DFT results

At the r2SCAN level, AuZr₄C₂S (P6̄m2) shows a S 3p orbital occupancy per atom of 4.6 and a centroid of the occupied S 3p PDOS (EF = 0) of -5.16 eV.
According to r2SCAN, Ca2MgAu3 (P-3m1) has an optical reflectivity R at 450 nm of 67 %, an optical reflectivity R at 550 nm of 71 %, an optical reflectivity R at 633 nm of 74 % and an optical reflectivity R at 650 nm of 75 %.
According to HSE06, VTiLiSe₄ (Cm) has a calculated min. direct gap of 0.56 eV.
At the r2SCAN level, YRuRh (Imma) shows an optical reflectivity R at 450 nm of 61 %, an optical reflectivity R at 550 nm of 65 %, an optical reflectivity R at 633 nm of 68 % and an optical reflectivity R at 650 nm of 68 %.